DFT (PBEsol) predicts that Ni₂SiGe (Pmc2₁) (remark: doubtful: it includes the strain energy of another functional's geometry) has a formation energy referenced to the Pnma phases of NiGe and NiSi of 16.24 meV/atom.